Calculated properties

Within r2SCAN+rVV10, hexagonal BN (0001) on top of orthorhombic Al4CO4 (110) is found to have a work of separation of 0.395 J/m², a shortest distance across of 1.53 Å and an interface dipole of 0.317 eV. tetragonal CaCrO4 (101) on top of hexagonal MoSe2 (0001) was studied in r2SCAN+rVV10, where its work of separation equals 0.333 J/m², its shortest distance across equals 3.03 Å and its interface dipole equals -0.191 eV. Within r2SCAN+rVV10 with HSE06 band edges, orthorhombic Ca3Ti2O7 (110) on top of hexagonal ZnO (10-10), coincidence cell 2 is found to have a valence offset (film less substrate) of -0.880 eV and a conduction offset (film less substrate) of 0.631 eV. tetragonal MgGeAs2 (001) on top of hexagonal AgAlO2 (10-10) was studied in r2SCAN+rVV10 with HSE06 band edges, where its valence offset (film less substrate) equals 1.92 eV and its conduction offset (film less substrate) equals 0.555 eV. Within r2SCAN+rVV10, Im-3m Ta(110) on I4/mmm Ba2ZnN2(001), fit 3 is found to have a shortest distance across of 1.96 Å and an interface dipole of 3.78 eV. the ZrN (100)/monolayer MoS2 junction was studied in r2SCAN+rVV10 with HSE06 band edges (remark: this method failed a lab check: a barrier's change between two contacts, against spectra), where its electron barrier equals 0.224 eV and its hole barrier equals 1.85 eV. Within HSE06 + spin-orbit coupling, ZnS0.9375Te0.0625/AlP0.9375Sb0.0625 on ZnS(110) (remark: this method failed a lab check: barrier for electrons) is found to have an electron barrier from the first layer into the second of -0.613 eV. GaCo6Mn5 [Cmmm] was studied in r2SCAN meta-GGA, where its shear modulus equals 121 GPa and its Young's modulus equals 302 GPa. Within r2SCAN+rVV10, orthorhombic Ti9Se2 (010) on top of cubic Cu (111), coincidence cell 4 is found to have a work of separation of 2.45 J/m², a shortest distance across of 2.38 Å and a contact potential of -0.903 eV. Within r2SCAN+rVV10 with HSE06 band edges, a tetragonal FePt (101)/tetragonal CoF2 (101) Schottky contact (remark: this method failed a lab check: a barrier's change between two metals on one substrate) is found to have an electron barrier of 2.83 eV and a hole barrier of 2.14 eV. Within r2SCAN+rVV10, cubic ZnSe (110) on top of tetragonal BAsO4 (100) is found to have a work of separation of 0.143 J/m², a shortest distance across of 2.26 Å and an interface dipole of 0.246 eV. Within r2SCAN+rVV10, orthorhombic CoB (110) on top of tetragonal Mo2N (001) is found to have a work of separation of 4.09 J/m², a shortest distance across of 1.55 Å and a contact potential of 1.52 eV. InW in contact with a-ZrO2 was studied in r2SCAN meta-GGA (remark: a learned potential made the glass), where its work function of the parted electrode equals 4.22 eV and its unrelaxed work of separation equals 0.685 J/m². Within r2SCAN+rVV10 with HSE06 band edges, a hexagonal WB2 (0001)/cubic Mg2GeO4 (111) Schottky contact (remark: this method failed a lab check: a barrier's change between two metals on one substrate) is found to have an electron barrier of 1.35 eV and a hole barrier of 3.90 eV. tetragonal KrF2 (101) on top of trigonal SiO2 (10-10) was studied in r2SCAN+rVV10 with HSE06 band edges, where its valence offset (film less substrate) equals 0.539 eV and its conduction offset (film less substrate) equals -2.68 eV. GeSi7 [P-43m] was studied in HSE06 hybrid DFT, where its theoretical band gap equals 0.96 eV.